First-principles data

crystal, space group, case, method, result
trigonal PdNiCo2Sn4 intermetallic, "P-3m1, No. 164", -, DFT (PBE), density of electronic states g(E) within roughly 0.2 eV on either side of the Fermi level 0.593 states/eV per atom
A15 NiV3, -, on the lattice of V3Pt, DFT (PBEsol), density of electronic states g(E) within roughly 0.2 eV on either side of the Fermi level 1.452 states/eV per atom; highest spin magnetic moment among all atomic sites 0.000 μ_B